orthorhombic CuFeLa$_4$O$_8$ in Cmmm, #65, +0.8% isotropic strain within the (010) plane; GGA-PBEsol; unit-cell edge length a 5.661 Å; lattice parameter b 12.44 Å; cell length c 5.662 Å; density 6.690 g/cm^3; average distance from each atom to its closest neighbor 2.175 Å; minimum first-shell distance around Fe 1.890 Å
ZrSnS3Se in P3m1, +0.75% uniaxial strain along [1-100]; PBE+D3(BJ); unit-cell edge length a 3.698 Å; cell length c 11.61 Å; density 4.671 g/cm^3; average distance from each atom to its closest neighbor 2.591 Å; minimum first-shell distance around S 2.551 Å; longest S–neighbour distance in the first coordination sphere 2.596 Å
hcp Sc; GGA-PBEsol; unit-cell edge length a 3.278 Å; cell length c 5.081 Å; density 3.158 g/cm^3; average distance from each atom to its closest neighbor 3.168 Å; vs lab value: a = 3.308, c = 5.265 Å (hcp, 293 K), density = 2.99 g/cm³ (hexagonal, 298 K)
monoclinic Co$_2$CuAgF$_6$ in P2$_1$/m, #11; PBE+U; unit-cell edge length a 5.565 Å; lattice parameter b 8.023 Å; cell length c 5.674 Å; cell angle beta (conventional cell) 90.40 degrees
tetragonal PdK$_2$F$_4$ in I4/mmm, #139, -1% isotropic strain within the (001) plane; GGA-PBE; unit-cell edge length a 4.343 Å; cell length c 13.15 Å; density 3.490 g/cm^3; average distance from each atom to its closest neighbor 2.274 Å; minimum first-shell distance around K 2.603 Å; longest K–neighbour distance in the first coordination sphere 3.083 Å
Al₅CuMoW in P4/mmm, no. 123, -0.8% equibiaxial strain in (001); GGA-PBE; unit-cell edge length a 3.744 Å; cell length c 8.313 Å; density 6.813 g/cm^3; average distance from each atom to its closest neighbor 2.648 Å; minimum first-shell distance around W 2.648 Å; longest W–neighbour distance in the first coordination sphere 2.729 Å
Cr4Pt2B in Fd-3m; GGA-PBE; unit-cell edge length a 11.29 Å
monoclinic W$_2$V$_4$RuTiO$_{20}$ in Pm, #6; GGA-PBE; unit-cell edge length a 6.860 Å; lattice parameter b 5.495 Å; cell length c 11.82 Å; density 3.879 g/cm^3; average distance from each atom to its closest neighbor 1.754 Å; cell angle beta (conventional cell) 92.27 degrees
orthorhombic VMo$_3$S$_8$ in Imm2, #44; r2SCAN+D3(BJ); unit-cell edge length a 3.169 Å; lattice parameter b 24.26 Å; cell length c 5.498 Å; density 4.677 g/cm^3; average distance from each atom to its closest neighbor 2.376 Å; minimum first-shell distance around V 2.338 Å
ilmenite FeTiO$_3$, +1% isotropic strain within the (0001) plane; GGA-PBE; unit-cell edge length a 5.141 Å; cell length c 13.96 Å; density 4.730 g/cm^3; average distance from each atom to its closest neighbor 1.947 Å; minimum first-shell distance around Ti 1.916 Å; longest Ti–neighbour distance in the first coordination sphere 2.104 Å; vs lab value: unstrained FeTiO3 (ilmenite, R-3): a = 5.093, c = 14.055 Å (298 K, X-ray diffraction), density = 4.7 g/cm³
trigonal Pt$_4$SSe$_4$Te$_3$ in P3m1, #156, +0.75% isotropic strain within the (0001) plane; PBE+D3(BJ); unit-cell edge length a 3.889 Å; cell length c 19.25 Å; density 9.952 g/cm^3; average distance from each atom to its closest neighbor 2.584 Å; minimum first-shell distance around Te 2.639 Å; longest Te–neighbour distance in the first coordination sphere 2.673 Å
monoclinic TiZrHf$_2$Si$_4$ in Pm, #6, -1.6% isotropic strain within the (010) plane; r²SCAN; unit-cell edge length a 5.115 Å; lattice parameter b 3.784 Å; cell length c 6.721 Å; density 7.766 g/cm^3; average distance from each atom to its closest neighbor 2.545 Å; minimum first-shell distance around Si 2.428 Å
monoclinic Ta$_2$HfSrO$_8$ in Cm, #8, -1.5% isotropic strain within the (001) plane; GGA-PBEsol; unit-cell edge length a 14.85 Å; lattice parameter b 3.807 Å; cell length c 5.587 Å; density 7.980 g/cm^3; average distance from each atom to its closest neighbor 1.982 Å; minimum first-shell distance around O 1.868 Å
monoclinic Hf$_2$CN in C2/m, #12, ordered P$\bar{3}$m1 structure; GGA-PBE; unit-cell edge length a 16.63 Å; lattice parameter b 3.201 Å; cell length c 5.517 Å; density 12.99 g/cm^3; average distance from each atom to its closest neighbor 2.297 Å
tetragonal Nb$_2$HfN$_3$ in I4/mmm, #139; r²SCAN; unit-cell edge length a 3.134 Å; cell length c 13.57 Å; density 10.12 g/cm^3; average distance from each atom to its closest neighbor 2.179 Å
Si7C3Ge4 in R3m, -1% biaxial strain in the (0001) plane; GGA-PBE; unit-cell edge length a 3.530 Å; cell length c 63.22 Å; density 3.820 g/cm^3; average distance from each atom to its closest neighbor 2.109 Å; minimum first-shell distance around Ge 2.289 Å; longest Ge–neighbour distance in the first coordination sphere 2.402 Å